DFT results

- a-InGaZnO4 obtained at a quenching rate of 3 K ps⁻¹, Ga atom (bonded to 4 O at 1.79 to 1.98 Å), undefected host, quenched structure no. 4: LAK on r²SCAN geometries (remark: such values missed their lab check; a learned potential made the glass) ⁷¹Ga QCC (C_Q) 34.8 MHz